First-principles data

With r2SCAN meta-GGA, we obtain for the (1 0 0) In2Ga2BAs5 surface in I-4m2 (5.9 Å thick film) a mean distance to the nearest neighbour of 2.390 Å, a distance between the film's outermost nuclei of 4.701 Å and a shortest distance between two atoms of 2.040 Å.

Calculations on HfSn2Se6 in R-3 with r2SCAN+D3(BJ) yield a computed widest gap near the Fermi level of 0.430 eV and a computed gap between filled and empty levels of 0.430 eV.

With PET-OMat-S (machine-learned potential), we obtain for the (1 1 0) Y4AgIn surface in P4/mmm (10.0 Å thick film) a surface energy of 0.81 J/m².

With DFT (PBEsol), we obtain for the (010) surface of RhZn2Ga in P21/m (4.1 Å film) a work function of 4.41 eV.

With mBEEF, we obtain for In8P2SnAs5 in P2 (far pair) (remark: doubtful: it includes the strain energy of another functional's geometry) an interaction energy of the pair (negative for attraction) of 0.039 eV.

Calculations on an As atom occupying a Si lattice site in Co2ZrSi2 in I4/mmm (on 1 of 10 sublattice sites) with OFR2 yield a density of states within about 0.4 eV of the Fermi level of 0.576 states/eV per atom.

With DFT (PBEsol), we obtain for the (100) surface of Cu8GaAl2 in P-1 (7.1 Å film) a surface energy of 1.82 J/m².

Calculations on LaNi2BiSb in P4/nmm with r2SCAN meta-GGA yield a volume of 21.2 Å³ per atom.

With r2SCAN+SOC, we obtain for neutral N at an interstitial site in Hf4IrZn3 in Pmmm (32-atom host supercell, chemical potentials taken from the elemental phases) (remark: doubtful: it includes the strain energy of another functional's geometry) a defect formation energy of -1.87 eV.

Calculations on Y4Al3Zn3 in Amm2 with HSE06 hybrid DFT (remark: doubtful: it includes the strain energy of another functional's geometry) yield an energy of formation of -0.48 eV per atom.

Calculations on a Sn atom occupying a Pb lattice site in PbClBr in Pnma (on 1 of 8 sublattice sites) with HSE06 hybrid DFT yield a computed widest gap near the Fermi level of 3.921 eV and a computed gap between filled and empty levels of 3.921 eV.

Calculations on the (0 0 1) ZrIr2Si surface in Cmcm (13.8 Å thick film) with DFT (PBEsol) yield a work function of 4.61 eV.

Calculations on an Al atom occupying a Zn lattice site (6-fold site) in ZrNiZn3 in P-1 (on 1 of 18 sublattice sites) with r2SCAN+rVV10 (remark: doubtful: it includes the strain energy of another functional's geometry) yield a substitution energy of -0.44 eV.

Calculations on Zr10AlSn5 in C2/m (close pair) with r2SCAN+SOC yield a density of states within about 0.4 eV of the Fermi level of 0.569 states/eV per atom.

With r2SCAN+D3(BJ), we obtain for a sheet of SiBiTe3 in R-3 (number of layers: 3) a mean electron mass of 0.13 electron masses.

Calculations on CsRbAuCl in R3m with HSE06 hybrid DFT yield an energy of formation of -1.14 eV per atom.

With MACE-MPA-0+D3(BJ) (machine-learned potential), we obtain for the (010) surface of SmSeO3Cl in Pnma (3.6 Å film) a surface energy of 0.60 J/m².

Calculations on the (1 1 0) Ti8Ir2Ga surface in C2/m (8.2 Å thick film) with DFT-LDA yield a work function of 3.03 eV.

Calculations on the (010) surface of Ta5W in Cmmm (13.8 Å film) with HISS yield a density of states within about 0.2 eV of the Fermi level of 0.944 states/eV per atom.

Calculations on MgIrP in Pnma with PET-OMat-S (machine-learned potential) (remark: without LO-TO splitting) yield a top optical phonon of 424 cm⁻¹.

Calculations on Ta4Ru in I4/m with DFT (PBEsol) yield an elastic constant C33 of 342.9 GPa, an elastic constant C44 of 88.95 GPa, a Poisson's ratio (Hill average) of 0.342, a longitudinal speed of sound in a polycrystal of 4.595 km/s, a transverse speed of sound in a polycrystal of 2.252 km/s and an elastic Debye temperature of 294.6 K.

With MACE-MPA-0 (machine-learned potential), we obtain for Sc3ZnAl3Si2 in P-62m an elastic constant C44 of 77.98 GPa, a Poisson's ratio (Hill average) of 0.251, a longitudinal speed of sound in a polycrystal of 6.902 km/s, a transverse speed of sound in a polycrystal of 3.978 km/s and an elastic Debye temperature of 509.6 K.

Calculations on Ag2SiSe3 in Cmc21 with SevenNet-l3i5 (machine-learned potential) (remark: without LO-TO splitting) yield a top optical phonon of 437 cm⁻¹.

With vdW-DF2, we obtain for the (0 0 1) BaAg4As2 surface in P42/mnm (4.3 Å thick film) an ionization potential of 2.66 eV.

Calculations on Y2Au2SiGe in Cm with DFT-LDA yield a volume of 19.5 Å³ per atom.

Calculations on a Se atom occupying a Ga lattice site in wurtzite GaP (on 1 of 24 sublattice sites) with r2SCAN+D3(BJ) yield a net spin moment of the cell of 1 μB and a largest spin moment on one atom of 0.199 μB.

Calculations on Zr4O4Te3S in Cm with rev-vdW-DF2 yield an energy of formation of -2.19 eV per atom.

With HSE06 hybrid DFT, we obtain for a neutral Sc interstitial in Sc3Cu in Immm (36-atom cell) a density of states within about 0.4 eV of the Fermi level of 0.795 states/eV per atom.

Calculations on a Si atom occupying a B lattice site in Al2BAs3 in I-4m2 (on 1 of 5 sublattice sites) with r2SCAN meta-GGA yield a lattice constant a of 3.837 Å, a lattice constant c of 16.47 Å, a mean distance from the doped site to its 4 nearest neighbours of 2.465 Å and a change in volume per atom of 2.524 %.

Calculations on Hf3Co2Cu3 in P31m with BEEF-vdW yield a density of states within about 0.4 eV of the Fermi level of 0.756 states/eV per atom.

With r2SCAN+SOC, we obtain for SmScSi in I4/mmm a density of states within about 0.2 eV of the Fermi level of 1.781 states/eV per atom, a largest spin moment on one atom of 5.366 μB and a largest orbital moment on one atom, in size of 0.621 μB.

Calculations on the (0 0 1) pyrite-type PdN2 surface (4.8 Å thick film) with mBEEF (remark: doubtful: it includes the strain energy of another functional's geometry) yield a surface energy of -0.70 J/m².